{"compound": "Mg2GeSeBrCl3", "space_group": "P3m1", "method": "HSE", "computed Eg [eV]": 2.88}
{"compound": "Bi11MnO11(SO3)6F", "space_group": "P1", "method": "r²SCAN", "remark": "the magnetic order is undecided", "magnetic moment [μB per atom]": 0.10}
{"compound": "MgSi4As18", "space_group": "Pbam", "method": "HSE", "computed Eg [eV]": 0.00}
{"compound": "PdPtGa2Al", "space_group": "P3m1", "method": "r²SCAN", "formation energy per atom [eV/atom]": -0.72}
{"compound": "Cs2Mg3HfSe6", "space_group": "P21/c", "method": "r2SCAN+rVV10", "magnetic moment [μB per atom]": 0.00}
{"compound": "IrCu", "space_group": "Fd-3m", "system": "(111) surface, slab: large", "method": "r²SCAN", "energy of adsorption of H₂O (r²SCAN meta-GGA) [eV]": -0.71, "energy of adsorption of NH₃ (r²SCAN meta-GGA) [eV]": -1.43, "E_ads(H₂O) − E_ads(NH₃) (r2SCAN) [eV]": 0.72}
{"compound": "Ti₁₆Ru₁₅Sb", "space_group": "R3m", "system": "(0001) facet", "method": "r²SCAN", "γ_surf [J/m²]": 2.63}
{"compound": "BaCdTe₂", "space_group": "Pnma", "method": "r²SCAN", "modulus of rigidity [GPa]": 14, "Young's modulus E [GPa]": 36}
{"compound": "HfNb4C3NH", "space_group": "Cm", "system": "(010) surface", "method": "r²SCAN", "r²SCAN adsorption energy E_ads of molecularly adsorbed NH₃ [eV]": -0.97}
{"compound": "Mg2InVN4", "space_group": "I-42m", "method": "r2SCAN+rVV10", "modulus of rigidity [GPa]": 66, "Young's modulus E [GPa]": 172}
{"compound": "Cu₃O₄", "space_group": "C2/c", "method": "r2SCAN+U+rVV10", "bulk modulus B0 [GPa]": 80}
{"compound": "TiNb2S6", "space_group": "P3m1", "system": "(0001) surface", "method": "r2SCAN+rVV10", "γ_surf [J/m²]": 0.19}
{"compound": "NaCo₂Si₄", "space_group": "R3̄m", "method": "r²SCAN", "formation energy per atom [eV/atom]": -0.29}
{"compound": "ScCuSn", "space_group": "F4̄3m", "method": "r²SCAN", "modulus of rigidity [GPa]": 61, "Young's modulus E [GPa]": 151}
{"compound": "LiSr₃AlAs₂Se₂", "space_group": "P2/m", "system": "neutral Se vacancy", "method": "r2SCAN+rVV10", "change in total supercell magnetisation on introducing a vacancy [μB]": 0.00}
{"compound": "CrVS₃", "space_group": "P2₁/m", "method": "r²SCAN", "cell volume per atom [A^3/atom]": 17.4}
{"compound": "Ca7BeNb8F48", "space_group": "P1", "method": "r²SCAN", "cell volume per atom [A^3/atom]": 16.3}
{"compound": "Bi₂Pd₃S₆", "space_group": "P3̄m1", "method": "rev-vdW-DF2", "formation energy per atom [eV/atom]": -0.34}
{"compound": "Zr₃GeO₈", "space_group": "I4̄2m", "system": "Cu interstitial defect", "method": "the study of a defect (r2SCAN, against HSE06's band edges)", "ΔEf of the defect at midgap under optimal growth conditions for its formation [eV]": 3.24, "formation energy of interstitial Cu at mid-gap, referenced to elemental Cu [eV]": 3.24}
{"compound": "Ca₆Au₂Si₉", "space_group": "Fmm2", "system": "neutral Ca vacancy, Ca-rich", "method": "r²SCAN", "E_f [eV]": 3.57}
{"compound": "spinel MgSc₂Se₄", "method": "r²SCAN", "mass density [g/cc]": 4.09, "energy relative to the most stable decomposition products [meV per atom]": -6, "energy of cohesion [eV/atom]": 4.67}
{"compound": "YSb₅O₁₄", "space_group": "P2₁", "method": "r²SCAN", "magnetic moment [μB per atom]": 0.00}
{"compound": "WCo₆Ge", "space_group": "Fm3̄m", "method": "r²SCAN", "formation energy per atom [eV/atom]": 0.18}
{"compound": "MgAl28O42", "space_group": "P3", "method": "r²SCAN", "magnetic moment [μB per atom]": 0.00}